According to r²SCAN, Ce2NpN2Se2 [C2/m] has a volume of 21.8 Å³ per atom.
According to r2SCAN+rVV10, C$_{12}$H$_{16}$N$_{2}$O$_{4}$ [P$\bar{1}$, No. 2] has a volume of 8.5 Å³ per atom.